Calculated properties

DFT (PBE) gives WO₃ (P4̄2₁m) (remark: doubtful) a hole mass (harmonic mean over directions) of 1.726 m_e.
DFT (PBEsol) gives MnFe (Pm-3m) (-3% uniaxial strain along [111]) a lattice constant a of 2.758 Å, a density of 8.777 g/cm³, a mean distance to the nearest neighbour of 2.329 Å, a shortest distance from Fe to its first shell of neighbours of 2.329 Å, a longest distance from Fe to its first shell of neighbours of 2.408 Å and a mean transverse strain of 0.713 %.